First-principles data

PBEsol predicts that Ba3SiO5 (No. 140) has a computed least direct gap of 3.48 eV.
r²SCAN+rVV10 gives the (010) surface of LiRu2Al3 (Cmmm) a work function of 3.12 eV.
r2SCAN gives the (111) face of RhIn2 (No. 70) a work function of 4.21 eV.
HSE06 predicts that Th2N2Te (No. 139) has a magnetic moment of 0.00 μB per atom.
r2SCAN predicts that Pd2Ga3 (No. 164) has a volume of 16.2 Å³ per atom.
VASP (PBEsol with hybrid band edges) gives CuI grown at 250 °C (anion share 0.6) with S at a doping level of 10^18 cm⁻³ a log10 of the holes per cm³ of 18.57 and an acceptor level of 0.327 eV.
PBEsol gives the Al PKA in GaSb (ε = +1.3%) a pair's relaxation volume of -8.09 Å³.
r2SCAN gives Cs2TaVO6 (No. 4) a formation energy of -2.71 eV per atom.
band-to-band tunnelling in the simulated diode, from HSE06-matched PBE bands predicts that a 0.5-micrometre layer of AlGaAs2 containing 1 × 10¹⁵ dopant atoms per cubic centimetre (remark: an upper limit) has a log10 of the tunnelling current at breakdown of -20 A/cm².
r²SCAN+D4 predicts that PbFCl-type LaSF has a formation energy of -3.50 eV per atom.
VASP (r²SCAN) gives SiC (dopant: N, dopant density: 1×10¹⁵/cm³, applied strain: +0.2%) (remark: the next with an even envelope) a splitting to the next level of 30.8 meV.
r²SCAN+rVV10 gives KLaCdTe3 (No. 160) a formation energy of -1.30 eV per atom.